crystal, symmetry, case, method, remark, highest local vibrational mode (LVM) frequency with only this atom allowed to move [cm⁻¹], Einstein-oscillator wavenumber ν̃_E for one atom vibrating along its second-stiffest axis in an otherwise rigid lattice [cm⁻¹], "ν̃_E (softest axis, all other atoms fixed) [cm⁻¹]"
GaAs (gallium(III) arsenide), -, "complex of O at the As position and a H interstitial defect (O_As–H_i), charge 0, C3v symmetry, atom: the defect's H, with 1 Ga as neighbours", r²SCAN, the cell may be too small, 2078, 443, 441
wurtzite AlN, P63mc, "B on Al's site next to Ca on Al's site, charge +1, C1 symmetry, atom: the defect's B, with 3 N as neighbours", r²SCAN, -, 938, 793, 649